compound  system  method  remark  result
hydroxylated α-cristobalite SiO$_2$(101) (single silanols, 4.9 OH/nm²)  reaction La-O-H* + Sn(NMe2)4 → La-O-Sn(NMe2)3* + HNMe2 (next cycle's ligand exchange; following O-H* + LaCp3 → O-La(C5H5)2* + CpH and then O-La(C5H5)2* + H2O → O-La(C5H5)(OH)* + CpH and then O-La(C5H5)(OH)* + H2O → O-La(OH)2* + CpH; the grafted La is bonded to two O and two OH of the surface), cell area 1.63 nm²  HSE06-D3(BJ)//r2SCAN+rVV10  the reference surface relaxed to a lower form; the starting fragment isn't quite the equation's  calculated gap of the thin slab with its surface states (before the step) 6.60 eV; highest occupied level of the slab (before the step, relative to vacuum) -7.79 eV; lowest unoccupied level of the slab (before the step, relative to vacuum) -1.19 eV; calculated gap of the thin slab with its surface states (at the transition state) 4.60 eV; calculated gap of the thin slab with its surface states (after the step, with any gaseous product gone) 4.40 eV; highest occupied level of the slab (after the step, with any gaseous product gone, relative to vacuum) -5.72 eV
amorphous Si$_3$N$_4$ surface bearing 4.3 fluorine atoms and 4.3 NH groups per square nanometer  etch step (*N)2(*NH)SiF + H2O(g) → (*N)(*NH)SiF(OH) + *NH (H2O breaking the Si-N back bond (to *N)), fourfold-coordinated Si, initially 1.59 Å from F and 1.69/1.80/1.84 Å from its N neighbors, 1.84 Å bond dissociates, 1.16 nm² simulation cell  r2SCAN+rVV10  its edge-sharing tetrahedra may be unusually reactive; one patch of a glass that a learned potential made; one site of one small amorphous model; the surface is metastable, as it has a lower form  calculated gap of the thin slab with its surface states (with the products adsorbed) 4.36 eV